Computed values

| formula | case | method | remark | result |
|---|---|---|---|---|
| amorphous InGaZnO4 of low density (5.24 g/cm³) | O atom (bonded to 3 Ga at 1.83 to 1.95 Å), defect-free, quenched sample 1 | LAK on r2SCAN geometries | such values missed their lab check; a learned potential made the glass | quadrupole coupling C_Q of ¹⁷O 3.98 MHz |
| amorphous oxide of In and Zn in the atomic ratio 1:1 | O atom (bonded to 3 In and 1 Zn; to 2 In and 1 Zn without the defect; 2.63 Å from the defect) at interstitial H (charge -1; as H on metal; nearest metals Zn at 1.6 Å, Zn at 1.8 Å, In at 2.6 Å, In at 2.8 Å and Zn at 3.2 Å) | LAK on r2SCAN geometries | such values missed their lab check; a learned potential made the glass; usually not the lowest form at this charge; includes a lasting rearrangement of the glass | quadrupole coupling C_Q of ¹⁷O -1.89 MHz |
| a-InGaZnO (In:Ga:Zn = 1:1:2) | O atom (bonded to 2 In and 2 Zn; 3.82 Å from the defect) at interstitial H (charge -1; as a hydroxyl; nearest metals Zn at 2.5 Å, Zn at 2.5 Å, Zn at 2.6 Å, Ga at 2.7 Å and In at 2.8 Å) | LAK on r2SCAN geometries | such values missed their lab check; a learned potential made the glass; metals trap two of the electrons, and in HSE06 such forms are almost never as stable as charge +1; includes a lasting rearrangement of the glass | quadrupole coupling C_Q of ¹⁷O -2.00 MHz |
| a-InGaZnO (In:Ga:Zn = 10:1:1) | O atom (bonded to 3 In at 2.06 to 2.15 Å), defect-free, quenched sample 3 | LAK on r2SCAN geometries | such values missed their lab check; a learned potential made the glass | quadrupole coupling C_Q of ¹⁷O 4.07 MHz |
| a-InGaZnO (In:Ga:Zn = 2:1:2) | O atom (bonded to 2 Ga and 1 Zn; 2.95 Å from the defect) at an O vacancy (charge +2; the missing O was bonded to 2 In and 1 Zn; nearest metals In at 2.3 Å, In at 2.4 Å, Zn at 2.8 Å, In at 2.8 Å and In at 3.1 Å) | HSE06 on r2SCAN geometries | such values missed their lab check; a learned potential made the glass | quadrupole coupling C_Q of ¹⁷O 3.40 MHz |
| a-InGaZnO (In:Ga:Zn = 1:2:1) | O atom (bonded to 1 In, 1 Ga and 1 Zn; 2.66 Å from the defect) at an O vacancy holding one H (charge +1; as H on metal; the missing O was bonded to 3 In and 1 Ga; nearest metals In at 1.9 Å, In at 2.5 Å, In at 2.6 Å, Ga at 2.7 Å and Zn at 3.0 Å) | LAK on r2SCAN geometries | such values missed their lab check; a learned potential made the glass; includes a lasting rearrangement of the glass | quadrupole coupling C_Q of ¹⁷O 5.43 MHz |
| amorphous oxide of In and Zn in the atomic ratio 1:2 | O atom (bonded to 2 In and 1 Zn at 1.95 to 2.13 Å), defect-free, quenched sample 1 | r2SCAN with semicore states | such values missed their lab check; a learned potential made the glass | quadrupole coupling C_Q of ¹⁷O 3.90 MHz |
| amorphous In-Zn oxide (In:Zn = 1:3) | O atom (bonded to 2 In and 2 Zn at 1.94 to 2.40 Å), defect-free, quenched sample 2 | LAK on r2SCAN geometries | such values missed their lab check; a learned potential made the glass; the sign means little, as η is near 1 | quadrupole coupling C_Q of ¹⁷O -1.37 MHz |
| a-InGaZnO (In:Ga:Zn = 1:3:6) | O atom (bonded to 1 In and 2 Ga; 3.48 Å from the defect) at an O vacancy (charge 0; the missing O was bonded to 2 In, 1 Ga and 1 Zn; nearest metals Zn at 1.8 Å, In at 1.8 Å, Ga at 2.3 Å, In at 2.6 Å and Zn at 3.3 Å) | r²SCAN | such values missed their lab check; a learned potential made the glass; it may ionize in a larger cell | quadrupole coupling C_Q of ¹⁷O 4.36 MHz; field-gradient asymmetry η 0.79 |
| a-InGaZnO (In:Ga:Zn = 1:4:1) | O atom (bonded to 3 Ga; 2.73 Å from the defect) at interstitial H (charge -1; as H on metal; nearest metals Ga at 1.6 Å, Ga at 1.7 Å, Ga at 2.9 Å, Ga at 3.1 Å and Ga at 3.2 Å) | LAK on r2SCAN geometries | such values missed their lab check; a learned potential made the glass; usually not the lowest form at this charge | quadrupole coupling C_Q of ¹⁷O 4.20 MHz |
| amorphous oxide of In and Ga in the atomic ratio 3:1 | O atom (bonded to 4 In; 2.93 Å from the defect) at an O vacancy holding one H (charge +1; as H on metal; the missing O was bonded to 4 In; nearest metals In at 2.0 Å, In at 2.4 Å, In at 2.5 Å, In at 2.6 Å and In at 3.2 Å) | LAK on r2SCAN geometries | such values missed their lab check; a learned potential made the glass | quadrupole coupling C_Q of ¹⁷O 2.42 MHz |
| a-InGaZnO (In:Ga:Zn = 4:1:1) | O atom (bonded to 3 In and 1 Zn; to 2 In and 1 Zn without the defect; 3.87 Å from the defect) at an O vacancy holding two H (charge +2; as one H on metal and a hydroxyl; the missing O was bonded to 3 In and 1 Zn; nearest metals Zn at 1.9 Å, In at 2.1 Å, In at 2.2 Å, In at 2.4 Å and In at 3.6 Å) | HSE06 on r2SCAN geometries | such values missed their lab check; a learned potential made the glass | quadrupole coupling C_Q of ¹⁷O -1.75 MHz |
| a-InGaZnO (In:Ga:Zn = 1:3:2) | O atom (bonded to 1 Ga and 3 Zn; to 1 Ga and 2 Zn without the defect; 3.53 Å from the defect) at interstitial H (charge +1; as a hydroxyl; nearest metals Zn at 2.2 Å, Zn at 2.4 Å, Ga at 2.4 Å, Zn at 2.5 Å and Zn at 2.5 Å) | LAK on r2SCAN geometries | such values missed their lab check; a learned potential made the glass | quadrupole coupling C_Q of ¹⁷O 2.81 MHz |
| a-InGaZnO (In:Ga:Zn = 4:2:3) | O atom (bonded to 1 In, 2 Ga and 1 Zn; 2.37 Å from the defect) at interstitial H (charge -1; as a hydroxyl; nearest metals Ga at 2.4 Å, Zn at 2.5 Å, Ga at 2.8 Å, Ga at 2.9 Å and In at 3.0 Å) | HSE06 on r2SCAN geometries | such values missed their lab check; a learned potential made the glass; it may ionize in a larger cell; metals trap two of the electrons, and in HSE06 such forms are almost never as stable as charge +1; includes a lasting rearrangement of the glass | quadrupole coupling C_Q of ¹⁷O -3.53 MHz |
| amorphous In-Ga-Zn oxide (In:Ga:Zn = 2:1:3) | O atom (bonded to 1 Ga and 2 Zn at 1.89 to 2.02 Å), defect-free, quenched sample 1 | r²SCAN | such values missed their lab check; a learned potential made the glass; the sign means little, as η is near 1 | quadrupole coupling C_Q of ¹⁷O -1.99 MHz; field-gradient asymmetry η 0.98 |
| amorphous In-Ga-Zn oxide (In:Ga:Zn = 3:1:2) | O atom (of a hydroxyl; neighbours Ga at 1.94 Å (which has 4 O), Zn at 2.25 Å (4 O), In at 2.27 Å (5 O); H at 0.974 Å; 0.97 Å from the defect) at interstitial H (charge -1; as a hydroxyl; nearest metals Ga at 2.5 Å, In at 2.8 Å, Zn at 2.8 Å, Zn at 3.2 Å and Ga at 3.3 Å) | LAK on r2SCAN geometries | such values missed their lab check; a learned potential made the glass; it may ionize in a larger cell; metals trap two of the electrons, and in HSE06 such forms are almost never as stable as charge +1 | quadrupole coupling C_Q of ¹⁷O -6.29 MHz; field-gradient asymmetry η 0.44 |
| amorphous In2O3 | O atom (bonded to 4 In; 3.62 Å from the defect) at an O vacancy holding two H (charge +2; as one H on metal and a hydroxyl; the missing O was bonded to 4 In; nearest metals In at 1.9 Å, In at 2.2 Å, In at 2.3 Å, In at 2.5 Å and In at 3.7 Å) | HSE06 on r2SCAN geometries | such values missed their lab check; a learned potential made the glass | quadrupole coupling C_Q of ¹⁷O 3.44 MHz |
| amorphous oxide of In and Zn in the atomic ratio 1:5 | O atom (bonded to 4 Zn; 3.43 Å from the defect) at an O vacancy holding one H (charge -1; as H on metal; the missing O was bonded to 4 Zn; nearest metals Zn at 1.8 Å, Zn at 1.9 Å, Zn at 2.1 Å, Zn at 2.7 Å and Zn at 3.1 Å) | r²SCAN | such values missed their lab check; a learned potential made the glass; it may ionize in a larger cell; metals trap two of the electrons, and in HSE06 such forms are almost never as stable as charge +1 | quadrupole coupling C_Q of ¹⁷O 1.29 MHz; field-gradient asymmetry η 0.87 |
| amorphous In-Ga-Zn oxide (In:Ga:Zn = 3:2:1) | O atom (bonded to 1 In, 1 Ga and 1 Zn; to 2 Ga and 1 Zn without the defect; 1.47 Å from the defect) at interstitial H (charge -1; as a hydroxyl; nearest metals Ga at 2.3 Å, Zn at 2.5 Å, Ga at 2.6 Å, In at 2.8 Å and In at 2.8 Å) | HSE06 on r2SCAN geometries | such values missed their lab check; a learned potential made the glass; metals trap two of the electrons, and in HSE06 such forms are almost never as stable as charge +1; includes a lasting rearrangement of the glass | quadrupole coupling C_Q of ¹⁷O -4.45 MHz |
| amorphous In-Ga-Zn oxide (In:Ga:Zn = 5:1:6) | O atom (bonded to 2 In and 2 Zn at 1.97 to 2.15 Å), defect-free, quenched sample 2 | r2SCAN with semicore states | such values missed their lab check; a learned potential made the glass; the sign means little, as η is near 1 | quadrupole coupling C_Q of ¹⁷O -2.17 MHz |
| a-InGaZnO (In:Ga:Zn = 1:1:4) | O atom (bonded to 4 Zn; to 1 In and 3 Zn without the defect; 1.50 Å from the defect) at interstitial H (charge -1; as a hydroxyl; nearest metals Zn at 2.2 Å, Zn at 2.3 Å, In at 2.5 Å, Zn at 2.7 Å and Zn at 2.9 Å) | r²SCAN | such values missed their lab check; a learned potential made the glass; metals trap two of the electrons, and in HSE06 such forms are almost never as stable as charge +1; includes a lasting rearrangement of the glass | quadrupole coupling C_Q of ¹⁷O -2.00 MHz; field-gradient asymmetry η 0.86 |
| amorphous In-Ga oxide (In:Ga = 1:1) | O atom (bonded to 4 In; 3.62 Å from the defect) at interstitial H (charge +1; as a hydroxyl; nearest metals Ga at 2.3 Å, Ga at 2.3 Å, Ga at 2.5 Å, Ga at 2.9 Å and In at 3.2 Å) | r²SCAN | such values missed their lab check; a learned potential made the glass | quadrupole coupling C_Q of ¹⁷O 1.70 MHz; field-gradient asymmetry η 0.72 |
| amorphous oxide of Ga and Zn in the atomic ratio 1:5 | O atom (bonded to 1 Ga and 3 Zn; 2.67 Å from the defect) at an O vacancy holding one H (charge +1; as H on metal; the missing O was bonded to 1 Ga and 2 Zn; nearest metals Ga at 1.9 Å, Zn at 2.0 Å, Zn at 2.6 Å, Zn at 2.8 Å and Zn at 2.9 Å) | r²SCAN | such values missed their lab check; a learned potential made the glass; includes a lasting rearrangement of the glass | quadrupole coupling C_Q of ¹⁷O 2.53 MHz; field-gradient asymmetry η 0.62 |
| amorphous Ga-Zn oxide (Ga:Zn = 5:1) | O atom (bonded to 3 Ga; 3.01 Å from the defect) at an O vacancy (charge 0; the missing O was bonded to 3 Ga; nearest metals Ga at 1.5 Å, Ga at 1.9 Å, Ga at 2.5 Å, Ga at 3.1 Å and Ga at 3.5 Å) | HSE06 on r2SCAN geometries | such values missed their lab check; a learned potential made the glass | quadrupole coupling C_Q of ¹⁷O 5.98 MHz |